DFT results

bixbyite diindium trioxide, Mo_In–F_i pair, charge 0, spin 1, on the In site with 6 O at a mean 2.19 Å, about C1 symmetry, nucleus: In with 6 O at 2.13 to 2.23 Å, 3.4 Å from the atom with the most spin by PBEsol on HSE06 geometries (remark: the isotropic part lacks core polarization) => isotropic part of the ¹¹⁵In hyperfine interaction 121 MHz, axial component of the ¹¹⁵In hyperfine tensor, (A∥ − a_iso)/2 1.47 MHz